DFT results

We ran r2SCAN+rVV10 on a surface Si atom (bonded to Si and 4 Ti, and to In of the adsorbate; level with the adsorbate-free surface's top heavy atom) beside reacted InCl3 (split into In (on Si) and 3 × Cl (on Ti)) on bare C54-TiSi2(001) (coverage 0.64 per nm²) (remark: the thin slab distorts; the surface is metastable, as it has a lower form; other products may be lower) and found that its bond length Si-Si is 2.54 Å, its shortest bond length Si-Ti is 2.56 Å, its longest bond length Si-Ti is 2.80 Å and its bond length Si-In (to the adsorbate) is 2.91 Å.